First-principles data

SrCuAgTe2 [I-4m2] by WC (remark: doubtful: it includes the strain energy of another functional's geometry) → energy of mixing ΔE_mix (reference states: SrAg2Te2 and SrCu2Te2, both in space group I4/mmm) 32.91 meV per atom